Calculated properties

Formula & Space group & System & Functional & Remark & Electron effective mass m* [mₑ] & measured \\
\hline
Al2GaP2As & I-4m2 & - & DFT (PBEsol) & doubtful & 0.33 & - \\
ordered Sn$_{0.5}$Si$_{0.5}$O$_2$ & I$\bar{4}$ & using the GeSiO$_4$ cell parameters & RPBE & - & 0.56 & - \\
YGaN$_2$ & P$\bar{4}$m2 & +1.5% biaxial (110) strain at constant perpendicular cell length & DFT (PBE) & - & 0.22 & - \\
CaCN2 & R-3m & - & r2SCAN meta-GGA & - & 0.59 & - \\
rock-salt barium telluride & Fm$\bar{3}$m & - & DFT-LDA & - & 0.29 & - \\
ZnTe (zinc telluride) & - & at 1.5 GPa & PBE+U & - & 0.10 & ZnTe (cubic, F-43m) at ambient pressure: electron mass 0.122 m_e \\
GaP (gallium phosphide) & - & - & MS2 & - & 0.33 & electron mass 0.25 m_e (n-type, cyclotron mass, B along [100], pulsed-field cyclotron resonance) \\
wurtzite boron nitride & - & - & rSCAN & - & 0.41 & - \\
B$_4$Sb$_3$P & P$\bar{4}$3m & - & DFT (PBEsol) & - & 0.32 & - \\
3C-silicon carbide & - & shear strain of +5.4% between the [001] and [110] directions & PBE+D2 & - & 0.29 & unstrained SiC (zincblende, F-43m): electron mass 0.31 m_e \\
K4ZnAsP & R3m & - & PBE+D3 & - & 0.24 & - \\
zinc-blende Si$_{0.5}$Ge$_{0.5}$ & - & at 1 GPa & mBJ & - & 0.29 & - \\
cubic perovskite CsHgF$_3$ & - & - & DFT (PBE) & - & 0.34 & - \\
Na$_2$O (sodium oxide) & Fm$\bar{3}$m & - & DFT (PBE) & - & 0.32 & - \\
ordered Mg$_{0.5}$Zn$_{0.5}$S$_{0.5}$Se$_{0.5}$ & Pmm2 & (010) in-plane biaxial strain of +0.8% & GLLB-SC & - & 0.22 & - \\
RbKMg2F6 & Fm-3m & - & DFT (PBE) & - & 0.50 & - \\
wurtzite boron phosphide & - & at 4 GPa & PBE+D3(BJ) & - & 0.34 & BP (zincblende, F-43m) at ambient pressure: electron mass 0.67 m_e (300 K) \\
HfNiGe & F$\bar{4}$3m & (001) in-plane biaxial strain of -2.4% & DFT (PBEsol) & - & 0.64 & - \\
ZnSe (zinc selenide) & - & - & DFT (PBE) & - & 0.09 & electron mass 0.16 m_e (zone-centre band edge, estimated for 0 K) \\
2H-silver gallium oxide & - & - & DFT-LDA & - & 0.33 & - \\
CaMg$_2$Bi$_2$ & P$\bar{3}$m1 & - & DFT-LDA & - & 0.28 & - \\
Mg$_2$ZnO$_3$ & I4/mmm & (001) in-plane biaxial strain of +2.25% & MS2 & - & 0.29 & - \\
ordered Ge$_{0.25}$Si$_{0.75}$ & P3m1 & -0.5% [0001] uniaxial strain & r2SCAN meta-GGA & - & 0.28 & - \\
CaMg$_2$Sb$_2$ & P$\bar{3}$m1 & - & mBJ & - & 0.34 & - \\
rock-salt lead selenide & Fm$\bar{3}$m & - & DFT (PBE) & - & 0.13 & electron mass 0.07 m_e (300 K) \\
ordered In$_{0.5}$Al$_{0.5}$P$_{0.5}$As$_{0.5}$ & Pmm2 & (001) in-plane biaxial strain of -1.5% & PBEsol+D3(BJ) & - & 0.31 & - \\
HfSiC$_2$ & P3m1 & +1.6% biaxial (0001) strain at constant perpendicular cell length & optB88-vdW & - & 0.37 & - \\
B3 beryllium sulfide & - & +2.4% uniaxial deformation along [111], cell otherwise fixed & r2SCAN meta-GGA & - & 0.37 & - \\
SrMg$_2$N$_2$ & P$\bar{3}$m1 & - & MS2 & - & 0.21 & - \\
ordered CuI$_{0.5}$Cl$_{0.5}$ & P$\bar{4}$m2 & - & GFN1-xTB (tight binding) & - & 0.28 & - \\
NaNCO & R3m & +2% biaxial (0001) strain at constant perpendicular cell length & DFT (PBE) & - & 0.66 & - \\
LiF (lithium fluoride) & - & - & DFT (PBE) & - & 0.81 & - \\